First-principles data

Crystal; Case; Method; Remark; C_Q(¹⁷O) [MHz]
InGaZnO4 in a low-density amorphous state at 5.53 g/cm³; "O atom (bonded to 2 Ga and 1 Zn; 2.37 Å from the defect) at an O vacancy holding two H (charge +2; as one H on metal and a hydroxyl; the missing O was bonded to 1 In and 2 Ga; nearest metals Ga at 1.7 Å, In at 2.2 Å, Ga at 2.5 Å, Zn at 3.0 Å and Ga at 3.5 Å)"; LAK on r²SCAN geometries; "such values missed their lab check; a learned potential made the glass"; 4.40